Computed values

InGaZnO4 in the amorphous state, reaction Ga-O + CH3OH → Ga-OCH3 + H-O of one molecule with one Ga-O bond, at one 1.85 Å bond picked as typical, with the attacked Ga bonded to 4 O, and the leaving O to 1 Ga, 1 Zn and 1 In at angles of 112° and 119° to the bond; PBE0-D3(BJ) on r2SCAN+rVV10 geometries (remark: a learned potential made the glass); calculated gap of the cell at Γ (before the molecule comes): 3.34 eV
amorphous silicon oxycarbide with 9% C and no H (modelled as Si42C10O64), reaction Si-C + HBr → Si-Br + H-C of one molecule with one Si-C bond, at one 1.85 Å bond picked as typical, with the attacked Si bonded to 3 O and 1 C, and the leaving C to 4 Si at angles of 106°, 114° and 122° to the bond; r2SCAN+rVV10 (remark: the glass is a bond-switching model); calculated gap of the cell at Γ (before the molecule comes): 5.06 eV; calculated gap of the cell at Γ (with the molecule beside it, before it reacts): 5.03 eV; calculated gap of the cell at Γ (in the product): 4.99 eV
GeS2 in the amorphous state, reaction S-S + HCl → S-Cl + H-S of one molecule with one S-S bond, single 2.05 Å S–S bond, a low-TS choice, attacked S linked to 1 S and 1 Ge, leaving S linked to 1 S and 1 Ge at an angle of 100° to the bond; PBE0-D3(BJ) on r2SCAN+rVV10 geometries (remark: a learned potential made the glass); calculated gap of the cell at Γ (before the molecule comes): 3.29 eV; calculated gap of the cell at Γ (with the molecule beside it, before it reacts): 3.28 eV
amorphous Si2N2O, reaction Si-N + H2S → Si-SH + H-N of one molecule with one Si-N bond, at one 1.73 Å bond picked as typical, with the attacked Si bonded to 1 O and 3 N, and the leaving N to 3 Si at angles of 108° and 111° to the bond; PBE0-D3(BJ) on r2SCAN+rVV10 geometries (remark: a learned potential made the glass); calculated gap of the cell at Γ (before the molecule comes): 5.91 eV; calculated gap of the cell at Γ (with the molecule beside it, before it reacts): 5.70 eV
TiSi2O6 in the amorphous state, reaction Si-O + H2O → Si-OH + H-O of one molecule with one Si-O bond, one representative bond, r = 1.61 Å, attacked atom Si (neighbors O ×4), leaving atom O (neighbors Si ×1, Ti ×1, bond angle 139°); PBE0-D3(BJ) on r2SCAN+rVV10 geometries (remark: a learned potential made the glass); calculated gap of the cell at Γ (before the molecule comes): 5.76 eV; calculated gap of the cell at Γ (with the molecule beside it, before it reacts): 5.78 eV
MgSiO3 in the amorphous state, reaction Si-O + H2 → Si-H + H-O of one molecule with one Si-O bond, local environment of one typical 1.63 Å bond: 4 O around the attacked Si, 1 Si and 2 Mg around the leaving O, whose remaining bonds make 117° and 125° with that bond; PBE0-D3(BJ) on r2SCAN+rVV10 geometries (remark: a learned potential made the glass); calculated gap of the cell at Γ (before the molecule comes): 6.43 eV; calculated gap of the cell at Γ (with the molecule beside it, before it reacts): 6.46 eV; calculated gap of the cell at Γ (in the product): 6.57 eV
GeSe2 in the amorphous state, reaction Ge-Se + HF → Ge-F + H-Se of one molecule with one Ge-Se bond, one representative site, d(Ge–Se) = 2.38 Å, ∠Ge–Se–Ge = 80°, attacked Ge bound to 4 Se, leaving Se to 2 Ge; PBE0-D3(BJ) on r2SCAN+rVV10 geometries (remark: a learned potential made the glass); calculated gap of the cell at Γ (before the molecule comes): 2.39 eV; calculated gap of the cell at Γ (with the molecule beside it, before it reacts): 2.38 eV; calculated gap of the cell at Γ (at the transition state): 2.34 eV; calculated gap of the cell at Γ (in the product): 2.41 eV
CaMgSi2O6 in the amorphous state, reaction Mg-O + HF → Mg-F + H-O of one molecule with one Mg-O bond, one representative bond (d = 1.92 Å), attacked Mg with 4 O neighbours, leaving O with 1 Si, 1 Mg and 1 Ca neighbours at 128° and 133° to the bond; PBE0-D3(BJ) on r2SCAN+rVV10 geometries (remark: a learned potential made the glass; the molecule falls apart with no barrier; the attacked bond doesn't fully break); calculated gap of the cell at Γ (in the product): 6.51 eV
GeSe in the amorphous state, reaction Ge-Se + NH3 → Ge-NH2 + H-Se of one molecule with one Ge-Se bond, local geometry of one site selected for a low transition state: Ge–Se 2.5 Å, Ge–Se–Ge 93°, 2 Se nearest neighbours at the attacked Ge, 2 Ge at the leaving Se; PBE0-D3(BJ) on r2SCAN+rVV10 geometries (remark: a learned potential made the glass; the attacked bond doesn't fully break); calculated gap of the cell at Γ (at the transition state): 1.83 eV; calculated gap of the cell at Γ (in the product): 1.83 eV
amorphous HfAl2O5, reaction Hf-O + HBr → Hf-Br + H-O of one molecule with one Hf-O bond, at one 2.96 Å bond picked as typical, with the attacked Hf bonded to 6 O, and the leaving O to 3 Al at angles of 74°, 77° and 136° to the bond; r2SCAN+rVV10 (remark: a learned potential made the glass; the molecule falls apart with no barrier; the search may have missed a lower form); calculated gap of the cell at Γ (in the product): 3.62 eV
BPSG oxide with atomic ratios B/Si = 3/14 and P/Si = 2/14 (simulation cell Si28B6P4O75), reaction B-O + H2S → B-SH + H-O of one molecule with one B-O bond, one 1.36 Å bond screened for low product energy, nearest neighbours 3 O for the attacked B and 1 B plus 1 Si for the leaving O, whose bond angle is 149°; PBE0-D3(BJ) on r2SCAN+rVV10 geometries (remark: the glass is a bond-switching model); calculated gap of the cell at Γ (before the molecule comes): 7.81 eV; calculated gap of the cell at Γ (with the molecule beside it, before it reacts): 5.95 eV; calculated gap of the cell at Γ (at the transition state): 7.49 eV; calculated gap of the cell at Γ (in the product): 7.19 eV
amorphous As2Se3, reaction Se-Se + H2 → Se-H + H-Se of one molecule with one Se-Se bond, at one 2.36 Å bond picked as typical, with the attacked Se bonded to 1 Se and 1 As, and the leaving Se to 1 Se and 1 As at an angle of 108° to the bond; r2SCAN+rVV10 (remark: a learned potential made the glass); calculated gap of the cell at Γ (before the molecule comes): 1.53 eV; calculated gap of the cell at Γ (with the molecule beside it, before it reacts): 1.50 eV; calculated gap of the cell at Γ (at the transition state): 1.31 eV; calculated gap of the cell at Γ (in the product): 1.45 eV
Zn2SiO4 in the amorphous state, reaction Zn-O + H2 → Zn-H + H-O of one molecule with one Zn-O bond, one Zn–O bond (3.36 Å, chosen for a low saddle-point energy), Zn under attack 3-fold coordinated by O, leaving O shared by 1 Si and 2 Zn at 65°, 113° and 139° to the bond; PBE0-D3(BJ) on r2SCAN+rVV10 geometries (remark: a learned potential made the glass; reducing the cations instead may be far more favourable; the attacked bond doesn't fully break); calculated gap of the cell at Γ (in the product): 4.87 eV
LaAlO3 in the amorphous state, reaction Al-O + H2 → Al-H + H-O of one molecule with one Al-O bond, local environment of one typical 1.81 Å bond: 5 O around the attacked Al, 2 Al and 1 La around the leaving O, whose remaining bonds make 114° and 125° with that bond; PBE0-D3(BJ) on r2SCAN+rVV10 geometries (remark: a learned potential made the glass; the attacked bond doesn't fully break); calculated gap of the cell at Γ (at the transition state): 5.59 eV; calculated gap of the cell at Γ (in the product): 5.63 eV
Si4O5N2 in the amorphous state, reaction Si-N + HCl → Si-Cl + H-N of one molecule with one Si-N bond, cleavage of one typical 1.71 Å bond between the attacked Si (bonded to 1 O, 3 N) and N (bonded to 3 Si, at 113° and 119° to the cleaved bond); PBE0-D3(BJ) on r2SCAN+rVV10 geometries (remark: a learned potential made the glass; the highest of 2 saddles; the attacked bond doesn't fully break); calculated gap of the cell at Γ (at the transition state): 5.69 eV
Al3O3N in the amorphous state, reaction Al-N + NH3 → Al-NH2 + H-N of one molecule with one Al-N bond, local environment of one typical 2.04 Å bond: 4 O and 1 N around the attacked Al, 4 Al around the leaving N, whose remaining bonds make 108°, 117° and 124° with that bond; r2SCAN+rVV10 (remark: a learned potential made the glass); calculated gap of the cell at Γ (before the molecule comes): 3.76 eV
La2Hf2O7 in the amorphous state, reaction La-O + NH3 → La-NH2 + H-O of one molecule with one La-O bond, site: one bond selected for low TS energy, length: 2.43 Å, attacked La neighbours: 5 O, leaving O neighbours: 1 Hf + 2 La, angles to the bond at O: 118°, 129°; PBE0-D3(BJ) on r2SCAN+rVV10 geometries (remark: a learned potential made the glass; the attacked bond doesn't fully break); calculated gap of the cell at Γ (at the transition state): 6.10 eV; calculated gap of the cell at Γ (in the product): 5.97 eV
SiOCN glass (H atomic fraction 11%, model stoichiometry Si40O40N18C10H14), reaction Si-O + HCl → Si-Cl + H-O of one molecule with one Si-O bond, a single typical 1.62 Å bond between the attacked Si (bound to 3 O, 1 N) and the leaving O (bound to 2 Si, bond angle 120°); r2SCAN+rVV10 (remark: the glass is a bond-switching model; the attacked bond doesn't fully break; a higher saddle may lie on the way); calculated gap of the cell at Γ (at the transition state): 3.99 eV
TeO2 in the amorphous state, reaction Te-O + NH3 → Te-NH2 + H-O of one molecule with one Te-O bond, one representative site, d(Te–O) = 2.03 Å, ∠Te–O–Te = 123°, attacked Te bound to 4 O, leaving O to 2 Te; PBE0-D3(BJ) on r2SCAN+rVV10 geometries (remark: a learned potential made the glass); calculated gap of the cell at Γ (before the molecule comes): 4.59 eV; calculated gap of the cell at Γ (with the molecule beside it, before it reacts): 4.31 eV
GeO2 in the amorphous state, reaction Ge-O + NH3 → Ge-NH2 + H-O of one molecule with one Ge-O bond, at a representative 1.76 Å bond whose attacked Ge binds O at 1.76, 1.76, 1.76 and 1.77 Å and whose leaving O binds 2 Ge at 126° to the bond; r2SCAN+rVV10 (remark: a learned potential made the glass; the highest of 2 saddles; a higher saddle may lie on the way); calculated gap of the cell at Γ (at the transition state): 3.40 eV
Ga2O3 in the amorphous state, reaction Ga-O + HBr → Ga-Br + H-O of one molecule with one Ga-O bond, at a typical 1.84 Å bond making Ga–O–Ga angles of 114° and 114°, target Ga bonded to 4 O, leaving O to 3 Ga; PBE0-D3(BJ) on r2SCAN+rVV10 geometries (remark: a learned potential made the glass); calculated gap of the cell at Γ (before the molecule comes): 4.52 eV
ZnSnO3 in the amorphous state, reaction Zn-O + HCl → Zn-Cl + H-O of one molecule with one Zn-O bond, at one 2 Å bond picked for a low transition state and for a low product, with the attacked Zn bonded to 4 O, and the leaving O to 1 Zn and 2 Sn at angles of 102° and 117° to the bond; PBE0-D3(BJ) on r2SCAN+rVV10 geometries (remark: a learned potential made the glass; the molecule falls apart with no barrier); calculated gap of the cell at Γ (in the product): 3.29 eV
WO3 in the amorphous state, reaction W-O + HCl → W-Cl + H-O of one molecule with one W-O bond, at one 1.7 Å bond picked for a low transition state, with the attacked W bonded to 4 O, and the leaving O to 1 W; PBE0-D3(BJ) on r2SCAN+rVV10 geometries (remark: a learned potential made the glass; its cells are open ones, with large voids); calculated gap of the cell at Γ (before the molecule comes): 4.42 eV
amorphous organosilicate dielectric (SiCOH) with a CH2 bridge fraction of 0.25 (model composition Si32C16O48H32), reaction Si-C + CH3OH → Si-OCH3 + H-C of one molecule with one Si-C bond, at a typical Si–C linkage of 1.85 Å, target Si bonded to 2 O and 2 C, leaving C to 2 H and 2 Si, with Si–C–X angles of 109°, 109° and 110°; PBE0-D3(BJ) on r2SCAN+rVV10 geometries (remark: the glass is a bond-switching model); calculated gap of the cell at Γ (before the molecule comes): 7.13 eV; calculated gap of the cell at Γ (with the molecule beside it, before it reacts): 7.22 eV; calculated gap of the cell at Γ (at the transition state): 7.10 eV; calculated gap of the cell at Γ (in the product): 7.17 eV